According to PBEsol, HfNbO4 (space group P-4m2, no. 115) (+1% uniaxial strain along [001]) has a cell parameter a of 3.539 Å, a unit-cell edge length c of 5.086 Å, a crystal density of 8.743 g cm⁻³, an avg. NN distance r_NN of 2.044 Å, a d_min(Hf–first shell) of 2.054 Å and a distance from hafnium to the furthest atom in its first coordination sphere of 2.054 Å. According to r2SCAN, NbW2Mo2 (space group Cm, no. 8) has a cell parameter a of 13.12 Å, a b of 4.508 Å, a unit-cell edge length c of 2.762 Å, a crystal density of 13.39 g cm⁻³, an avg. NN distance r_NN of 2.729 Å and a lattice angle β of the conventional cell of 98.02 degrees. At the PBE level, PdCoSe2 (space group R-3m, no. 166) (-2.4% biaxial strain in the (0001) plane) shows a cell parameter a of 3.308 Å, a unit-cell edge length c of 22.73 Å, a crystal density of 7.476 g cm⁻³, an avg. NN distance r_NN of 2.367 Å, a d_min(Pd–first shell) of 2.421 Å and a distance from palladium to the furthest atom in its first coordination sphere of 2.421 Å. At the PBEsol level, ErHfC4 (space group Pmmm, no. 47) (+0.5% biaxial strain in the (010) plane) shows a cell parameter a of 2.719 Å, a b of 3.619 Å, a unit-cell edge length c of 6.166 Å, a crystal density of 10.78 g cm⁻³, an avg. NN distance r_NN of 1.889 Å and a d_min(Hf–first shell) of 2.382 Å. At the r2SCAN level, Au3CuSn4 (space group P2/m, no. 10) (+3% uniaxial strain along [001]) shows a cell parameter a of 5.442 Å, a b of 4.228 Å, a unit-cell edge length c of 7.664 Å, a crystal density of 10.63 g cm⁻³, an avg. NN distance r_NN of 2.743 Å and a d_min(Au–first shell) of 2.721 Å. At the PBEsol level, GaAlNAs (space group P3m1) shows a cell parameter a of 3.564 Å, a unit-cell edge length c of 5.989 Å, a crystal density of 4.678 g cm⁻³, an avg. NN distance r_NN of 2.060 Å, a d_min(N–first shell) of 1.882 Å and a distance from nitrogen to the furthest atom in its first coordination sphere of 2.125 Å. According to PBEsol, TiNbO4 (space group I-4m2, no. 119) has a cell parameter a of 3.903 Å, a unit-cell edge length c of 9.558 Å, a crystal density of 4.671 g cm⁻³, an avg. NN distance r_NN of 1.988 Å, a d_min(O–first shell) of 1.988 Å and a distance from oxygen to the furthest atom in its first coordination sphere of 2.012 Å. According to PBE+D3(BJ), HfSSe (space group P2/m) has a cell parameter a of 5.956 Å, a b of 3.657 Å, a unit-cell edge length c of 6.320 Å, a crystal density of 6.985 g cm⁻³, an avg. NN distance r_NN of 2.580 Å and a lattice angle β of the conventional cell of 91.20 degrees.